First-principles data

We ran PBE on AsGa8P7 (space group F-43m) (+0.75% biaxial strain parallel to (111)) and found that its mean atomic volume is 21.4 Å^3/atom.

When AlCuPt (space group F-43m) is calculated with r²SCAN+rVV10, the density of electronic states g(E) within roughly 0.2 eV on either side of the Fermi level is 0.386 states/eV per atom and the average v_F is 9.373 10⁵ m/s.

We ran PBE+D3(BJ) on WMoS2Se2 (space group Pm) and found that its harmonic mean of the directional hole effective masses is 0.749 m0.

We ran PW91 on W5Ni (space group Cmmm) (at 7.5 GPa) and found that its density of electronic states g(E) within roughly 0.2 eV on either side of the Fermi level is 0.783 states/eV per atom.